First-principles data

r2SCAN run on Mg-In compound Mg₃In in P6₃/mmc finished: cell volume per atom = 22.1 Å³/atom
PET-OMat-S (machine-learned potential) run on indium gallium nitride InGaN₂ in R3m, +3.6% uniaxial strain along [0001] finished: energy relative to the unstrained structure = 14.51 meV atom⁻¹, σ_uniaxial (tensile > 0) = 9.307 GPa
LDA run on β-Li₃Sb, -1% uniaxial strain along [111] finished: energy relative to the unstrained structure = 0.657 meV atom⁻¹, σ_uniaxial (tensile > 0) = -1.140 GPa
PBEsol run on hcp Sc finished: room-temperature resistivity = 41.5 μΩ-cm; vs measured: resistivity = 56.2 μΩ cm (electrical conductivity)
PBE run on TiRu2Ta in P4/mmm finished: density of states within about 0.2 eV of the Fermi energy = 0.883 states/eV per atom, average Fermi velocity = 3.259 10⁵ m/s
optB88-vdW run on vacancy-ordered double perovskite SnCs₂Br₆ finished: computed energy gap = 0.83 eV
PBE run on fluorite-type Ga₂Au, +3% biaxial strain in the (001) plane finished: density of states within about 0.2 eV of the Fermi energy = 0.320 states/eV per atom, average Fermi velocity = 10.95 10⁵ m/s, ħω_p (directional average) = 7.701 eV, free-carrier plasma energy in the ab plane = 7.968 eV, ω_p ∥ c = 7.138 eV, direction-averaged ρλ = 10.17 10⁻¹⁶ Ω m²
PBE run on tantalum niobium carbide TaNbC₂ in P4̄m2 finished: formation energy = -0.09 eV/atom
GW (G0W0 from PBE) run on rock-salt BaSe in Fm3̄m, at 4 GPa finished: computed energy gap = 2.87 eV; vs measured: BaSe (Fm-3m) at ambient pressure: band gap = 3.7 eV
PBEsol run on hcp Ag in P6₃/mmc, +3% uniaxial strain along [1-100], other dimensions held (remark: without LO-TO splitting) finished: maximum zone-center phonon frequency (no LO-TO splitting) = 169 1/cm
PBEsol run on GaB₂N₂P in I4̄m2, on the lattice of AlB2N2P finished: computed energy gap = 0.67 eV
PBEsol run on Li2O in Fm-3m finished: orientation-averaged phonon thermal conductivity at room temperature = 21.24 W/m-K, lattice thermal conductivity (κ_xx + κ_yy + κ_zz)/3 at room temperature with one isotope per element = 21.96 W/m-K